Computed values

glassy Si14.7Al11.3La7.2Ta4.5O49.8N12.5 by r²SCAN (remark: a learned potential made the glass) -> E_form -2.746 eV per atom
amorphous As50Sb14Se36 by r2SCAN+rVV10 (remark: a learned potential made the glass) -> mass density 4.827 g/cm3, elastic modulus (E) 18.6 GPa, average atomic coordination 2.66, average bond length 2.522 Å, E_form -0.00306 eV per atom